When Ga3Al3P2Sb4 [P3m1] is calculated with HSE06, the atomic volume is 26.2 Å³/atom.